Computed values

Calculations on Zr2SrBaO6 in Fm-3m, cubic with DFT (PBEsol) yield a computed bandgap energy of 3.13 eV.